DFT results

| formula | theory | remark | upper limit of log10 k∞ (k∞ in s⁻¹) at 200 °C | upper limit of log10 k∞ (k∞ in s⁻¹) at 300 °C | upper limit of log10 k∞ (k∞ in s⁻¹) at 400 °C |
|---|---|---|---|---|---|
| the gas-phase reaction AlMe2(vinyl) → AlMe2 + vinyl | a collision-limit estimate on ωB97M-V//PBE0-D3(BJ) | not checked against measurements | -24.7 | -17.2 | -11.9 |